First-principles data

an intermediate of the gas-phase ligand exchange CuI + BH3 → CuH + BH2I, singlet, with both the old and the new bonds, off the path
functional: ωB97X-D3(BJ)
B-I bond distance (bond that forms during the reaction): 2.50 Å
MBO(B–I) for the bond formed during the reaction: 0.59

an intermediate of the gas-phase ligand exchange NbI5 + BH3 → NbHI4 + BH2I, singlet, with both the old and the new bonds
functional: ωB97X-D3(BJ)
B-I bond distance (bond that forms during the reaction): 2.28 Å
MBO(B–I) for the bond formed during the reaction: 0.71